First-principles data

With MVS, we obtain for Co1 Ni1 Si3 V1 [I2₁2₁2₁] (remark: doubtful: the gap is so narrow that the bands may be inverted) a hole effective mass (harmonic mean over directions) of 0.399 m_0.

Calculations on PtNi3O6 [R3] with MVS (remark: doubtful) yield a hole effective mass (harmonic mean over directions) of 2.045 m_0.

With r²SCAN, we obtain for Bi1 F3 Fr2 H3 Rb1 [Fmm2] a hole effective mass (harmonic mean over directions) of 1.071 m_0 and a highest phonon frequency at q = 0 for the cell used in the calculation of 1380 cm⁻¹.

With r²SCAN, we obtain for F1 Hf1 N1 [R3̄m] a hole effective mass (harmonic mean over directions) of 1.365 m_0.

Calculations on RbK2F3 [Immm] with GGA-PBEsol (remark: doubtful) yield a hole effective mass (harmonic mean over directions) of 4.641 m_0.

Calculations on Bi1 Nb4 O16 Sb3 [P1] with r²SCAN yield a hole effective mass (harmonic mean over directions) of 1.675 m_0, a highest phonon frequency at q = 0 for the cell used in the calculation of 899.5 cm⁻¹ and an energy of mixing ΔE_mix (reference states: BiNbO₄ and SbNbO₄, both in space group P1̄) of -2.593 meV per atom.

With GGA-PBEsol, we obtain for Mg1 O4 Sr1 [C2] a hole effective mass (harmonic mean over directions) of 1.795 m_0, an arithmetic mean of the Voigt and Reuss shear moduli of 38.52 GPa, a Hill-averaged Young's modulus of 102.5 GPa, a Hill-averaged Poisson ratio of 0.331 and a longitudinal wave velocity of the polycrystalline aggregate of 6.150 km s⁻¹.

With LDA, we obtain for Cd1 Mg1 Se2 Te4 Zn4 [C222] a hole effective mass (harmonic mean over directions) of 0.222 m_0 and an energy of mixing ΔE_mix (reference states: CdZn₂SeTe₂ and MgZn₂SeTe₂, both in space group I4̄m2) of -0.684 meV per atom.

With r2SCAN+D3(BJ), we obtain for Pd1 S8 Sr1 V2 [P3̄] a hole effective mass (harmonic mean over directions) of 1.003 m_0.

With TASK, we obtain for Mg1 Na2 Si1 Te4 [I4̄2m] a hole effective mass (harmonic mean over directions) of 0.697 m_0.

Calculations on Mg1 S4 Sr1 [I222] with r2SCAN+D3(BJ)-ATM yield a hole effective mass (harmonic mean over directions) of 0.793 m_0.

With GGA-PBEsol, we obtain for Al2 Bi1 La1 O6 [Imm2] (remark: doubtful: this method may have relaxed the cell to another structure than the given one) a hole effective mass (harmonic mean over directions) of 2.153 m_0.